tetragonal Ag2BGaO4 (I-4) (-0.75% biaxial strain in the (001) plane) was studied in N12-SX, where its volume equals 11.3 Å³ per atom.
beta-MoO4Zn (+1.5% uniaxial strain along [001]) was studied in MACE-MPA-0 (machine-learned potential), where its lowest optical phonon at the zone centre (negative if imaginary) equals 77.28 cm⁻¹.
trigonal Hf2N4Ti3 (P-3m1) was studied in DFT (LDA), where its density of states within about 0.2 eV of the Fermi level equals 0.530 states/eV per atom.
Within DFT-PBEsol, orthorhombic Be2OTe (Cmmm) is found to have a volume of 14.1 Å³ per atom.
Within DFT (LDA), tetragonal AsCa2MgN (P4/mmm) is found to have a volume of 18.4 Å³ per atom.
cubic AgMg2Ni (Fm-3m) was studied in DFT-r2SCAN, where its electron-phonon coupling constant λ equals 0.222 and its electrons' mean free path at 300 K equals 18.58 nm.
monoclinic AlCa2GaO10Ta2 (C2) was studied in DFT-HSE06, where its computed band gap equals 5.44 eV.
tetragonal ClF5Si2 (I4mm) was studied in GW (G0W0 from r²SCAN), where its computed band gap equals 7.49 eV.
Within DFT-PBEsol, tetragonal MgSm2Y (P4mm) is found to have a bulk modulus of 27 GPa.
Within PBEsol+D3(BJ)+SOC, tetragonal BrCl3CsMgRb (I4mm) (+3% biaxial strain in the (001) plane, other dimensions held) is found to have a lowest optical phonon at the zone centre (negative if imaginary) of 45.97 cm⁻¹.
tetragonal Al7AuLa2 (P-4m2) was studied in DFT-PBEsol (remark: without LO-TO splitting), where its highest zone-center phonon frequency equals 396 cm⁻¹.
Within PET-MAD-S 1.6 (machine-learned potential), LiTaN2 (I-42d) (remark: without LO-TO splitting) is found to have a highest zone-center phonon frequency of 883 cm⁻¹.